Simulation summary

crystal & space group & functional & volume [Å³/atom] \\
\hline
B2 AlRh & #221 & HSE06 & 13 \\